When ZnWS4 in C2/c is calculated with r²SCAN+rVV10, the mean separation ⟨d⟩ between zinc and its 4 closest neighbors is 2.348 Å.
When Ru substituting for Al in PdAl2 in Fm-3m (1 in 32) is calculated with HSE (remark: doubtful), the electronic density of states near the Fermi level (within about 0.4 eV) is 0.331 states/eV per atom.
We ran PET-OMat-S (machine-learned potential) on orthorhombic Fe5Si (iron silicide) in Cmmm and found that its formation enthalpy is -0.2 eV/atom.
We ran rSCAN on a neutral Pb monovacancy (site 3 of 3) in alamosite (lead(II) metasilicate) (60-atom cell, chemical potentials of the pure elements) (remark: doubtful: it includes the strain energy of another functional's geometry) and found that its E_form is 5.2 eV.
We ran r²SCAN on Hg substituting for Cd in wurtzite CdS in P63mc (1 in 18) and found that its calculated largest spacing between adjacent energy levels near the Fermi level is 1.508 eV and its calculated HOMO-LUMO energy gap ΔE_HL is 1.508 eV. Experiment gives undoped CdS (P63mc) a band gap of 2.4 eV (295 K).
When a (010)-oriented orthorhombic CuGe2As3 surface in Imm2 (17.7 Å thick film) is calculated with HSE, the electronic density of states near the Fermi level (within about 0.2 eV) is 0.107 states/eV per atom.
We ran vdW-DF-cx on orthorhombic Ru2Si (ruthenium silicide) in Pnma and found that its electronic density of states near the Fermi level (within about 0.4 eV) is 0.797 states/eV per atom.
We ran MEAM (force field) on a (001)-oriented tetragonal intermetallic CrNi2 surface in I4/mmm (5.3 Å thick film) and found that its surface energy γ is 1.8 J/m².
When a (101)-oriented tetragonal intermetallic Zr4Ag surface in I4/m (3.6 Å thick film) is calculated with BEEF-vdW, the electronic density of states near the Fermi level (within about 0.2 eV) is 1.907 states/eV per atom.
We ran r²SCAN on a Ti-on-Y substitution in 2H-YCuO2 in P6_3/mmc (1 of 8 replaced) (remark: doubtful: the run may have ended in a false, metastable or unconverged electronic or spin state) and found that its cell length c is 11.33 Å.
When a (001)-oriented tetragonal intermetallic TiVSn surface in I4/mmm (7.1 Å thick film) is calculated with r²SCAN, the electronic density of states near the Fermi level (within about 0.2 eV) is 0.758 states/eV per atom.
We ran ωB97X on Nb substituting for W in K2WO3S in P-1 (1 in 4) (remark: doubtful) and found that its calculated largest spacing between adjacent energy levels near the Fermi level is 7.550 eV.